First-principles data

melt-quenched amorphous Co₀.₇₉Ta₀.₁₁Fe₀.₁ by DFT (r2SCAN) (remark: a learned potential made the glass; some cells are partly ordered) → isochoric specific heat capacity from harmonic phonons at 500 K 0.337 J/g·K, isochoric specific heat capacity from harmonic phonons at 600 K 0.340 J/g·K
glassy Ag₀.₁₉Ge₀.₂Te₀.₆₁ by r2SCAN+rVV10 (remark: a learned potential made the glass) → isochoric specific heat capacity from harmonic phonons at 500 K 0.219 J/g·K, isochoric specific heat capacity from harmonic phonons at 600 K 0.220 J/g·K
glassy Al₀.₃Si₀.₃Mg₀.₂₆P₀.₁₄O₁.₆₆ by r2SCAN+rVV10 (remark: a learned potential made the glass) → isochoric specific heat capacity from harmonic phonons at 100 K 0.266 J/g·K, isochoric specific heat capacity from harmonic phonons at 150 K 0.433 J/g·K, isochoric specific heat capacity from harmonic phonons at 200 K 0.573 J/g·K, isochoric specific heat capacity from harmonic phonons at 250 K 0.687 J/g·K, isochoric specific heat capacity from harmonic phonons at 300 K 0.780 J/g·K, isochoric specific heat capacity from harmonic phonons at 400 K 0.914 J/g·K
glassy Ge₀.₁₃As₀.₃₅Se₀.₅₂ by r2SCAN+rVV10 (remark: a learned potential made the glass) → isochoric specific heat capacity from harmonic phonons at 100 K 0.220 J/g·K, isochoric specific heat capacity from harmonic phonons at 150 K 0.266 J/g·K, isochoric specific heat capacity from harmonic phonons at 200 K 0.288 J/g·K, isochoric specific heat capacity from harmonic phonons at 250 K 0.300 J/g·K, isochoric specific heat capacity from harmonic phonons at 300 K 0.307 J/g·K, isochoric specific heat capacity from harmonic phonons at 400 K 0.315 J/g·K
glassy Ta₀.₇₈Nb₀.₁₂Hf₀.₁O₂.₄₅ by r2SCAN+rVV10 (remark: a learned potential made the glass) → isochoric specific heat capacity from harmonic phonons at 500 K 0.362 J/g·K, isochoric specific heat capacity from harmonic phonons at 600 K 0.375 J/g·K
melt-quenched amorphous Co₀.₈₁Mo₀.₀₉B₀.₁ by DFT (r2SCAN) (remark: a learned potential made the glass) → isochoric specific heat capacity from harmonic phonons at 500 K 0.416 J/g·K, isochoric specific heat capacity from harmonic phonons at 600 K 0.421 J/g·K
glassy SiCaZrOxNy (Si:Ca:Zr = 68:25:7, O:N = 95:5) by r2SCAN+rVV10 (remark: a learned potential made the glass) → isochoric specific heat capacity from harmonic phonons at 100 K 0.262 J/g·K, isochoric specific heat capacity from harmonic phonons at 150 K 0.405 J/g·K, isochoric specific heat capacity from harmonic phonons at 200 K 0.520 J/g·K, isochoric specific heat capacity from harmonic phonons at 250 K 0.614 J/g·K, isochoric specific heat capacity from harmonic phonons at 300 K 0.690 J/g·K, isochoric specific heat capacity from harmonic phonons at 400 K 0.802 J/g·K
glassy Al₀.₇Mg₀.₂₄Y₀.₀₆O₁.₃₈ by r2SCAN+rVV10 (remark: a learned potential made the glass) → isochoric specific heat capacity from harmonic phonons at 500 K 0.965 J/g·K, isochoric specific heat capacity from harmonic phonons at 600 K 1.01 J/g·K
melt-quenched amorphous Al–Y (90 at.% Al and 10 at.% Y) by DFT (r2SCAN) (remark: a learned potential made the glass; some cells are partly ordered) → isochoric specific heat capacity from harmonic phonons at 100 K 0.383 J/g·K, isochoric specific heat capacity from harmonic phonons at 150 K 0.529 J/g·K, isochoric specific heat capacity from harmonic phonons at 200 K 0.609 J/g·K, isochoric specific heat capacity from harmonic phonons at 250 K 0.654 J/g·K, isochoric specific heat capacity from harmonic phonons at 300 K 0.681 J/g·K, isochoric specific heat capacity from harmonic phonons at 400 K 0.710 J/g·K
melt-quenched amorphous Ni₀.₅W₀.₂₄Ta₀.₁₄B₀.₁₂ by DFT (r2SCAN) (remark: a learned potential made the glass) → isochoric specific heat capacity from harmonic phonons at 100 K 0.139 J/g·K, isochoric specific heat capacity from harmonic phonons at 150 K 0.180 J/g·K, isochoric specific heat capacity from harmonic phonons at 200 K 0.202 J/g·K, isochoric specific heat capacity from harmonic phonons at 250 K 0.216 J/g·K, isochoric specific heat capacity from harmonic phonons at 300 K 0.224 J/g·K, isochoric specific heat capacity from harmonic phonons at 400 K 0.234 J/g·K
glassy Si₀.₈₈Al₀.₁₂O₁.₉₄ by r2SCAN+rVV10 (remark: a learned potential made the glass; the cells have voids) → isochoric specific heat capacity from harmonic phonons at 500 K 0.974 J/g·K, isochoric specific heat capacity from harmonic phonons at 600 K 1.04 J/g·K
glassy Si₀.₅₅La₀.₃Ti₀.₁B₀.₀₅O₁.₈₂₅ by r2SCAN+rVV10 (remark: a learned potential made the glass) → isochoric specific heat capacity from harmonic phonons at 500 K 0.638 J/g·K, isochoric specific heat capacity from harmonic phonons at 600 K 0.671 J/g·K
glassy In₀.₉Sn₀.₁O₁.₅₅ by r2SCAN+rVV10 (remark: a learned potential made the glass) → isochoric specific heat capacity from harmonic phonons at 100 K 0.164 J/g·K, isochoric specific heat capacity from harmonic phonons at 150 K 0.237 J/g·K, isochoric specific heat capacity from harmonic phonons at 200 K 0.292 J/g·K, isochoric specific heat capacity from harmonic phonons at 250 K 0.332 J/g·K, isochoric specific heat capacity from harmonic phonons at 300 K 0.360 J/g·K, isochoric specific heat capacity from harmonic phonons at 400 K 0.395 J/g·K
amorphous Hf54Si27Zr19 oxide by r2SCAN+rVV10 (remark: a learned potential made the glass) → isochoric specific heat capacity from harmonic phonons at 100 K 0.141 J/g·K, isochoric specific heat capacity from harmonic phonons at 150 K 0.213 J/g·K, isochoric specific heat capacity from harmonic phonons at 200 K 0.270 J/g·K, isochoric specific heat capacity from harmonic phonons at 250 K 0.314 J/g·K, isochoric specific heat capacity from harmonic phonons at 300 K 0.348 J/g·K, isochoric specific heat capacity from harmonic phonons at 400 K 0.393 J/g·K
glassy Ga₀.₂₇Ge₀.₀₅Te₀.₄₇Se₀.₂₁ by r2SCAN+rVV10 (remark: a learned potential made the glass) → isochoric specific heat capacity from harmonic phonons at 500 K 0.248 J/g·K, isochoric specific heat capacity from harmonic phonons at 600 K 0.249 J/g·K